{"formula": "Ca2Ag5Zn", "sg": "Cmcm", "xc": "r2SCAN", "formation energy [eV per atom]": -0.18}
{"formula": "AgIn4Ni", "sg": "P4/mmm", "xc": "r2SCAN", "formation energy [eV per atom]": -0.12}
{"formula": "Al3GaNi4", "sg": "P4/mmm", "xc": "r2SCAN", "formation energy [eV per atom]": -0.60}
{"formula": "AgO6SbW", "sg": "P-31c", "xc": "r2SCAN", "formation energy [eV per atom]": -1.56}